Simulation summary

| Formula | Method | I–H distance in the product (broken bond) [Å] | I–H Mayer bond order in the product (broken bond) | Length of the newly formed Ir–I bond in the product [Å] | Mayer bond order between the newly bonded Ir and I atoms in the product | Length of the newly formed Ir–H bond in the product [Å] | Mayer bond order between the newly bonded Ir and H atoms in the product |
|---|---|---|---|---|---|---|---|
| gas-phase oxidative addition of HI to IrH(PF3)3 to form IrH2I(PF3)3 | ωB97X-D3(BJ) | 3.20 | 0.00 | 2.71 | 0.61 | 1.62 | 0.74 |